First-principles data

At the r2SCAN+rVV10 on r2SCAN geometries level, the recoil ejection of HfS from the surface of S-substituted reconstructed clean monoclinic HfO$_{2}$(001), with 0.9 S per nm² on O sites (kick along the outward normal to the group HfS as a whole with ligands that it shared with its neighbours, which has 5 Hf-O and 2 S-Hf bonds to the surface and whose Hf lies 0.88 Å below the highest atom, 1.06 nm² cell at 0 K) (remark: not checked against measurements) shows a frozen-atom removal energy (to take neutral HfS far away with every atom frozen) of 23.82 eV.